Computed values

Within r²SCAN+U+rVV10, WTlBr6 in C2/c is found to have a mean Bader atomic volume of thallium of 28.7 Å^3, a mean Bader atomic volume of tungsten of 13.3 Å^3 and a mean Bader atomic volume of bromine of 35.1 Å^3.